First-principles data

## w-AlN, Er substituting for Al (ErAl), neutral
PBEsol (partly with r2SCAN force constants) + T-matrix results
remark: not checked against measurements
frequency of resonant phonon scattering: 2.8 THz

## the reaction acac* → CH3C(CH)O* + CH3CO* on Cu(111), acac: acetylacetonate
harmonic transition-state theory on optB88-vdW//rev-vdW-DF2 results
remark: the same calculation in rev-vdW-DF2 missed its lab check on barriers
decadic logarithm of the forward rate coefficient in s⁻¹ at 200 °C: -2.0
decadic logarithm of the forward rate coefficient in s⁻¹ at 300 °C: 0.5
decadic logarithm of the forward rate coefficient in s⁻¹ at 400 °C: 2.2
log10(k$_{rev}$/s⁻¹) at 300 °C, per site at unit coverages: 9.6

## Sc-for-Al and O-for-N co-substitution pair at the (21$\bar{3}$0) 180° domain wall of wurtzite-structure AlN, an IDB* with a kink every 2½ cells, whose step moves those kinks, charge +1, defect at (0.333, 0.667, 0) and (0.667, 0.333, 0) of the non-polar parent's cell, one defect per 82 Å² of wall
LDA on r2SCAN+rVV10 geometries results
remark: not checked against measurements
intrinsic domain-wall motion barrier (no defect) for the same wall area: 0.976 eV

## wurtzite AlN with Ca on 8.33% of the cation sites and Ti on 8.33% of the cation sites, (0001) film at +3% biaxial strain, one quasi-random Al40Ca4Ti4N48 cell
r2SCAN+rVV10 results
mean q$_{B}$(Al): 2.49 e
mean q$_{B}$(Ca): 1.44 e
mean q$_{B}$(Ti): 2.06 e
mean q$_{B}$(N): -2.37 e

## CaCdPb in P-62m, r2SCAN structure
PBEsol + Boltzmann transport with a constant relaxation time results
remark: the same calculation in r2SCAN missed its lab check on Hall coefficients for a constant mean free path; a component's sign depends on the scattering that is assumed
295 K ordinary Hall coeff. (low field, B along a, − for electrons, + for holes): -10.2 ×10⁻¹⁰ m³/C
ordinary part of the weak-field Hall coefficient at 295 K for H//c (R$_{H}$ < 0 if electron-like): 1.94 ×10⁻¹⁰ m³/C
ordinary Hall effect (OHE) coefficient averaged over orientations at 295 K (weak field, negative for electrons): -6.12 ×10⁻¹⁰ m³/C

## amorphous MoO$_{3}$ with an OH density of 4.1 nm⁻², as a model of native Mo oxide, reaction OH* + BuPO3H2 → O2P(OH)Bu* + H2O (BuPO3H2 = butylphosphonic acid), 1.46 nm² cell, gas at 10 Pa
transition-state theory on optB88-vdW//r2SCAN+rVV10 results
remark: r2SCAN+rVV10 missed its lab check on sticking probabilities; a higher saddle may lie on the way; no saddle was found; one patch of a glass that a learned potential made; the path is probably at a poor site
log10 of the reactive sticking coefficient at 250 °C: -0.4

## a-In–Ga–Zn–O with cation ratio In:Ga:Zn = 4:2:3, In atom (bonded to 6 O at 2.04 to 2.49 Å), defect-free, quenched sample 1
HSE06 on r2SCAN geometries results
remark: such values missed their lab check, which had only other elements; a learned potential made the glass
¹¹⁵In NMR quadrupolar coupling parameter C_Q: -223 MHz

## a (001) superlattice of anatase TiO2 and SiO2, 3 and 1 cation planes in turn, stress-free, space group C2, the ideal anatase cell's axes a ≤ b
r2SCAN+rVV10 results
remark: not checked against measurements
mean Ti polar displacement along the a axis: 0.013 Å
average polar shift of Ti in the b direction: 0.013 Å
average Ti polar off-centering along c: 0.000 Å
ionic polarization calculated from formal charges: 2.0 μC/cm²

## NaCl in Fm$\bar{3}$m, No. 225, decohesion between adjacent (110) planes, cut between atomic planes 1.98 Å apart, with Na and Cl outermost on both sides
PBEsol on rescaled r2SCAN geometries results
remark: not checked against measurements
work of cleavage into two relaxed (1×1) surfaces: 0.709 J m-2
unrelaxed work of separation (both surfaces combined): 0.763 J m-2
σ$_{max}$ of the rigid traction–separation curve (estimated at the r²SCAN peak position): 4.34 GPa

## a-HfSiO$_{4}$, reaction Si-O + H2O → Si-OH + H-O of one molecule with one Si-O bond, lowest found in a search over such bonds
rev-vdW-DF2 on r2SCAN+rVV10 geometries results
remark: the same calculation in r2SCAN+rVV10 missed its lab check on reaction energies; a learned potential made the glass; the search is unsure in glasses with a metal
reaction energy relative to the gas-phase molecule and the pristine glass (negative = exothermic): -0.80 eV

## perovskite SrSnO3, (111) film at 0% biaxial strain, space group Pnma
DFT-LDA results
remark: not checked against measurements
calculated electronic band gap: 2.26 eV

## amorphous In-Ga-Zn oxide (In:Ga:Zn = 4:1:1), In atom (neighbours O at 2.00, 2.06, 2.14, 2.16 and 2.40 Å; nearest metal In at 3.04 Å; 2.34 Å from the defect) at an O vacancy (charge +2; the missing O was bonded to 1 In, 1 Ga and 2 Zn; nearest metals In at 2.3 Å, Zn at 2.4 Å, Zn at 2.5 Å, Ga at 3.1 Å and Zn at 3.2 Å)
r2SCAN ΔSCF results
remark: not checked against measurements; a learned potential made the glass; includes a lasting rearrangement of the glass; without the cell's charged background, about 0.2 eV higher per unit of positive charge
core-electron binding energy shift ΔCEBE of In 3d from the In mean in the defect-free film: 0.17 eV

## pristine ruthenium (0001) substrate, C atom (in C4H10NSi; bonded to 3 H and C) of reacted SiH3(NEt2) (split into C4H10NSi (on Ru) and 3 × H (on Ru)), coverage 0.99 per nm²
r2SCAN ΔSCF on r2SCAN+rVV10 geometries results
remark: not checked against measurements; other products may be lower; the hole is probably overscreened in this small cell; a charge-transfer final state, so the main line may lie higher
core-level C 1s binding-energy shift (relative to C bonded to 3 H and C in gaseous SiH3(NEt2), after adding the adsorbate-free surface's work function): -0.36 eV
final-state (screening) part of the C 1s shift (relative to C bonded to 3 H and C in gaseous SiH3(NEt2), after adding the adsorbate-free surface's work function): -1.62 eV

## Pd single atom + V_Te(top) + V_Te(bottom), same column, in free-standing 1H-MoTe$_{2}$ monolayer, where it lands, in a periodic sheet of 61 atoms
HSE06+rVV10 on r2SCAN+rVV10 geometries results
HOMO energy referenced to vacuum at the atom-bearing face: -5.25 eV
lowest unoccupied molecular orbital (LUMO) energy with respect to the vacuum on the atom's side of the sheet: -3.78 eV

## SiH4 adsorbed on α-quartz SiO2(10-10) with 7.6 vicinal silanols per nm², coverage 0.76 per nm², intact
rev-vdW-DF2//r2SCAN+rVV10 results
remark: the same calculation in r2SCAN+rVV10 missed its lab check
binding energy to the surface (negative if bound): -0.18 eV

## Si(100)(2×1) saturated with one NH$_{2}$/H pair per dimer (all NH$_{2}$ on one side of the row), reaction BuSH → SBu* + H* (by S-H scission, opening one of the surface's Si-Si bonds; BuSH = butanethiol), 1.18 nm² cell, gas at 10 Pa
transition-state theory on rev-vdW-DF2//r2SCAN+rVV10 results
remark: this method missed its lab check on sticking probabilities; with estimated vibrations
log10 of the net turnover frequency in s⁻¹ at 150 °C, neglecting competing reactions: -15.2
log10 of the net turnover frequency in s⁻¹ at 250 °C, neglecting competing reactions: -12.7
log10 of the net turnover frequency in s⁻¹ at 350 °C, neglecting competing reactions: -11.1
log10 of the net turnover frequency in s⁻¹ at 450 °C, neglecting competing reactions: -10.7

## Si–F bond cleavage in Si(OH)$_{3}$-F by OH⁻ in aqueous solution, 3 further explicit waters, etchant at 1 mol/L, associative path
r2SCAN-D4/SMD//B3LYP-D4 results
remark: this method missed its lab check; the change with temperature is unreliable
log10 of the reaction rate per bond in 1/s from the Eyring equation at 80 °C with 1 M etchant: 6.0

## interstitial O near the Si$_{4}$O$_{5}$N$_{2}$/Si(001) interface, 0.5 Å into the amorphous Si4O5N2 from interface 2, bonded to 2 Si at charge 0
HSE06 hybrid DFT results
remark: one site in one model; shallow levels aren't counted; the defect moves or rebonds away from this site
equilibrium charge state for any Fermi level position in the Si gap: 0.00 e

## the reaction Ir(MeCp)(chd)* → Ir(cyclo[C(CH2)CHCHCHCH])(chd)* + H* on Ir(111) precovered with 5.0 O per nm², 1.61 nm² cell, chd: 1,3-cyclohexadiene
harmonic transition-state theory on optB88-vdW//rev-vdW-DF2 results
remark: the same calculation in rev-vdW-DF2 missed its lab check on clean surfaces' barriers; any barrier to entering the layer is left out; may be too fast, as any rise to the separated fragments isn't counted
log10 of the reactive sticking probability at 300 °C, assuming no blocking by the layer: -0.1

## the reaction CCNC* → C2* + CN* on Al/Co-terminated CoAl(110)
optB88-vdW//rev-vdW-DF2 results
remark: the same calculation in rev-vdW-DF2 missed its lab check
energy barrier for the surface reaction from the adsorbed initial state: 0.69 eV

## gaseous Ga(NEt2)2, name: bis(diethylamido)gallium
ωB97M-V//ωB97X-D3(BJ) results
Ga 4s character of the excess-electron orbital in the relaxed anion: 31 %
N 2p character of the excess-electron orbital in the relaxed anion: 29 %
Ga 4p character of the excess-electron orbital in the relaxed anion: 24 %
C 2p character of the excess-electron orbital in the relaxed anion: 5 %
H 1s character of the excess-electron orbital in the relaxed anion: 4 %
r$_{rms}$ of the extra electron's orbital in the relaxed anion: 2.2 Å

## clean Rh(111) surface after uptake of 8.0 H atoms/nm², removal of one surface atom as Rh(g), 0.75 nm² cell
RPBE//r2SCAN+rVV10 results
remark: not checked against measurements; an upper bound; its electronic state is in doubt; r2SCAN+rVV10's magnetism here may be an artefact
lowest removal energy found among the sites, with any ligands supplied by the surface: 5.98 eV

## a-In–Ga–Zn–O with cation ratio In:Ga:Zn = 10:1:1, In atom (with a share of the trapped electrons; neighbours O at 2.07, 2.08 and 2.20 Å; nearest metal Zn at 3.06 Å; 2.7 Å from the defect) at interstitial H (charge -1; as a hydroxyl; nearest metals In at 2.6 Å, In at 2.6 Å, In at 2.6 Å, In at 2.7 Å and In at 3.4 Å)
HSE06 on r2SCAN geometries results
remark: such values missed their lab check, which had only other elements; a learned potential made the glass; it may ionize in a larger cell; metals trap two of the electrons, and in HSE06 such forms are almost never as stable as charge +1
¹¹⁵In NMR quadrupolar coupling parameter C_Q: 254 MHz
asymmetry η$_{Q}$ of the quadrupole coupling tensor: 0.42

## β-Si$_{3}$N$_{4}$(0001) substrate with reactive-site densities of 6.0 NH$_{2}$/nm² and 6.0 NH/nm², reaction N-H* + Hf(NEt2)4 → N-Hf(NEt2)3* + HNEt2 (first ligand exchange), 1.50 nm² cell
r2SCAN+rVV10 results
ΔE$_{ZPE}$ of the intrinsic activation barrier (adsorbed state → TS): -0.10 eV
ΔZPE of the transition state relative to the separated reactants: -0.10 eV
change in the pre-reaction adsorption energy on including ZPE: 0.00 eV
ZPE correction to the reaction energy, separated reactants → separated products: 0.00 eV